First-principles data

Compound	System	Method	Remark	⁶⁷Zn quadrupole coupling constant (C_Q) [MHz]
InGaZnO$_{4}$ (amorphous, low density, 5.53 g/cm³)	Zn atom (bonded to 5 O; to 4 O without the defect; 3.54 Å from the defect) at an O vacancy (charge +2; the missing O was bonded to 3 In and 1 Ga; nearest metals Ga at 2.1 Å, In at 2.4 Å, In at 2.4 Å, In at 2.6 Å and In at 3.1 Å)	HSE06 on r2SCAN geometries	such values missed their lab check; a learned potential made the glass	-27.3
a-InGaZnO (In:Ga:Zn = 2:1:2)	Zn atom (bonded to 5 O; 3.73 Å from the defect) at an O vacancy holding one H (charge +1; as H on metal; the missing O was bonded to 2 In, 1 Ga and 1 Zn; nearest metals Zn at 1.9 Å, In at 2.2 Å, Ga at 2.4 Å, In at 2.6 Å and Zn at 3.1 Å)	HSE06 on r2SCAN geometries	such values missed their lab check; a learned potential made the glass	13.5
a-InGaZnO (In:Ga:Zn = 1:1:2)	Zn atom (bonded to 5 O at 2.01 to 2.18 Å), undefected host, quenched structure no. 3	LAK on r2SCAN geometries	such values missed their lab check; a learned potential made the glass	15.6